{"compound": "pristine tungsten (110) substrate", "system": "Ru atom (bonded to 5 C, and to 2 W of the surface) of intact adsorbed tricarbonyl(1,3-cyclohexadiene)ruthenium, surface concentration Γ = 0.88 nm⁻²", "method": "PBEsol ΔSCF on r²SCAN+rVV10 geometries", "remark": "not checked against measurements; partly dissociated, with a bond stretched by over 18%; less sure for a transition metal in a compound", "core-level Ru 3d5/2 binding-energy shift (relative to Ru bonded to 7 C in gaseous Ru(chd)(CO)3, after adding the adsorbate-free surface's work function) [eV]": -2.18}
{"compound": "β-Si₃N₄ (0001) facet functionalized with NH₂ at 6.0/nm² and NH at 6.0/nm²", "system": "Ru atom (in a molecule with no bond to the surface; bonded to 10 C) of intact adsorbed Ru(EtCp)2, surface concentration Γ = 0.67 nm⁻²", "method": "PBEsol ΔSCF on r²SCAN+rVV10 geometries", "remark": "not checked against measurements; less sure for a transition metal in a compound", "core-level Ru 3d5/2 binding-energy shift (relative to Ru bonded to 10 C in gaseous Ru(EtCp)2) [eV]": -0.80}
{"compound": "bare Mo(110)", "system": "Ru atom (bonded to 5 O, and to 2 Mo of the surface) of intact adsorbed Ru(acac)3, coverage 0.65 per nm²", "method": "RPBE ΔSCF on r²SCAN+rVV10 geometries", "remark": "not checked against measurements; partly dissociated, with a bond stretched by over 18%; at best metastable, as a reacted form is lower; less sure for a transition metal in a compound", "core-level Ru 3d5/2 binding-energy shift (relative to Ru bonded to 10 C in gaseous RuCp2, after adding the adsorbate-free surface's work function) [eV]": -0.99}
{"compound": "hydroxylated α-Al₂O₃(0001) (15.3 bridging OH/nm²)", "system": "Ru atom (in a molecule with no bond to the surface; bonded to 10 C) of intact adsorbed Ru(EtCp)2, surface concentration Γ = 0.73 nm⁻²", "method": "HSE06 ΔSCF on r²SCAN+rVV10 geometries", "remark": "not checked against measurements; less sure for a transition metal in a compound", "core-level Ru 3d5/2 binding-energy shift (relative to Ru bonded to 10 C in gaseous Ru(EtCp)2) [eV]": -0.79}
{"compound": "pristine RuAl(110)", "system": "surface Ru atom (bonded to 6 Al and 4 Ru, and to Mg of the adsorbate; level with the adsorbate-free surface's top heavy atom; one of 2 alike) beside intact adsorbed MgCp2, surface concentration Γ = 1.00 nm⁻²", "method": "r²SCAN ΔSCF on r²SCAN+rVV10 geometries", "remark": "its lab check passed, but had no case like this; partly dissociated, with a bond stretched by over 18%; at best metastable, as a reacted form is lower", "EB(Ru 3d5/2) − EB(substrate Ru 3d5/2) [eV]": -0.11, "initial-state part of BE(Ru 3d5/2) − BE(substrate Ru 3d5/2) [eV]": -0.03, "Ru 3d5/2 XPS shift due to final-state effects, measured from the substrate's own peak [eV]": -0.08}